First-principles data

At the LAK level, Y on Zr's site in a stack of monoclinic ZrO2(010) between TiN(001) electrodes with 5.5 more O per nm² (2.9 Å from the electrode's outer plane at interface 1, at a site bonded to 7 O, 9.2×10¹³ per cm²) (remark: one site in one model; not checked against measurements) shows a formation energy at the electrode's Fermi level (against hcp Y and hcp Zr) of -0.08 eV.
According to RPBE on r²SCAN geometries, Zn on Nb's site at the coherent twin boundary on (112) in Nb (Im-3m) (after sliding sideways from the ideal structure) (remark: not checked against measurements; the reference site may not be converged) has a segregation energy (on the site nearest the fault plane, negative if bound) of -0.101 eV.
According to harmonic transition-state theory on optB88-vdW//rev-vdW-DF2, the elementary step CH3CCH* + * → CH3CC* + H* on Mo3Si(110) with Si termination (remark: the same calculation in rev-vdW-DF2 missed its lab check on barriers) has a log10 of the forward rate constant in s⁻¹ (200 °C) of 2.9, a log10 of the forward rate constant in s⁻¹ (300 °C) of 4.7, a log10 of the forward rate constant in s⁻¹ (400 °C) of 6.0, a log10 of the backward rate constant in s⁻¹ (300 °C, per site at unit coverages) of 9.9 and a log10 of the reaction probability per collision from the gas (300 °C) of 0.0.
At the r²SCAN+rVV10 with PBEsol's Born charges and ε∞ level, SrZrO3 perovskite (film orientation (001), biaxial strain +2%, space group Pnma (No. 62), pseudocubic frame with a ≤ b, single domain, temperature 0 K, constant strain) (remark: not checked against measurements) shows a lowest principal static permittivity of 31.9, a middle principal static permittivity of 42.2 and a highest principal static permittivity of 56.4.
According to DFT-r2SCAN, RhAl(110) (CsCl structure type) covered by a thin melt-quenched SiO2 overlayer (layer with 39 atoms nm⁻², mean of 2 structures, cell cross-section 100 Å²) (remark: a learned potential made the layer) has a mean Al-O bond length between added atoms and the substrate of 1.87 Å, a mean Rh-O bond length between added atoms and the substrate of 2.39 Å and a mean Rh-Si bond length between added atoms and the substrate of 2.27 Å.
At the transition-state theory on HSE06-D3(BJ)//r²SCAN+rVV10 with a ωB97M-V cluster correction level, the etch step (*Si)(*SiH)SiF2 + HF(g) + NH3(g) → (*Si)SiF3 + *SiH2 + NH3(g) (HF breaking the Si-Si chain bond, with NH3 as the proton's relay; once the site has reacted with 1 HF) on (110) surface of silicon with every outermost atom terminated by a single hydrogen atom (simulation cell of 1.25 nm²) (remark: r2SCAN+rVV10 missed its lab check on barriers) shows a log10 of the rate constant of crossing the barrier in s⁻¹ (from an intermediate, 25 °C) of 1.6, a log10 of the rate constant of crossing the barrier in s⁻¹ (from an intermediate, 250 °C) of 6.6 and a log10 of the rate constant of crossing the barrier in s⁻¹ (from an intermediate, 600 °C) of 9.4.
According to r²SCAN+rVV10, an O vacancy near the monoclinic-HfO2(001)/amorphous-SiO2 interface (1.5 Å into the monoclinic HfO2 from interface 1, total charge 0, reaction: the O vacancy + H2 → 2 H on its cations) (remark: one path at one site in one model; the H2 is bound to the site; a doubtful saddle; no saddle lies above both ends; not checked against measurements) has an energy of the transition state relative to the neutral site alone and H2 in the gas of -0.27 eV.
According to DFT (LDA), polar Pca2₁ Hf0.5Zr0.5O2 containing Be on 3.12% of cation sites together with compensating O-site vacancies on 1.56% of O sites ((111) film, -2% biaxial strain, one Zr16Hf15BeO63 SQS) (remark: not checked against measurements) has a lattice constant a of 5.157 Å, a lattice constant b of 4.959 Å and a lattice constant c of 4.990 Å.
According to LAK ΔSCF on r²SCAN geometries, an O atom (bonded to 1 Al at 1.81 Å and 2 Mo at 1.97 to 2.06 Å; 2.5 Å from the defect's centre; 1.3 Å outside the electrode's outer plane) at a Mo vacancy (0.3 Å outside the electrode's outer plane) in a stack of sandwich of non-crystalline Al2O3 between molybdenum (110) slabs enriched in oxygen by 6.2 atoms per nm² (remark: atoms' shifts narrowly missed their lab check; one small model of the interface; the stack has a lower, rebuilt form; the shift's zero is unsure by a few tenths of an eV) has a core-level O 1s binding-energy shift (relative to the mean line 3 to 5.5 Å from the metal in the amorphous Al2O3 without the defect) of -1.95 eV.
At the ωB97M-V//ωB97X-D3(BJ) level, the gas-phase dissociation ReO2Me⁻ → Re(O)Me + O⁻ (remark: not checked against measurements) shows a dissociation energy at 0 K of 7.40 eV.
At the r²SCAN-D4//PBE0-D3(BJ) level, the gas-phase reaction LaCl2(OMe) → LaCl2 + OMe (remark: not checked against measurements) shows a bond dissociation enthalpy at 298 K of 466.4 kJ/mol.
According to HSE06 ΔSCF on r²SCAN+rVV10 geometries, a Si atom (in Cl2Si; bonded to 2 Cl, and to 2 O of the surface) of the adsorbed product of the step O-H* + O-SiCl3* → (O)2SiCl2* + HCl (earlier: SiCl4 binds at O-H and loses Cl as HCl) on amorphous SiO2 with 4.1 OH per nm² (coverage 0.69 per nm²) (remark: not checked against measurements; one small patch, and a learned potential made the glass; the surface is metastable, as it has a lower form; the product may have lower forms) has a core-level Si 2p3/2 binding-energy shift (relative to Si bonded to 4 Cl in gaseous SiCl4) of -0.69 eV.